First-principles data

optB88-vdW//r2SCAN+rVV10 run on amorphous SiO2 with 4.1 OH per nm², reaction MoF6 → MoF5* + F* at a full inhibitor layer of bis(dimethylamino)dimethylsilane (bound by SiMe2(NMe2)2 + H* → SiC4H12N* + C2H7N; 2.1 per nm²), less one molecule per cell,, 1.45 nm² cell (remark: not checked against measurements; one patch of a glass that a learned potential made; the reference layer relaxed to a lower form; the slab has a lower form) finished: ΔETS (vs. separated reactants) = 1.08 eV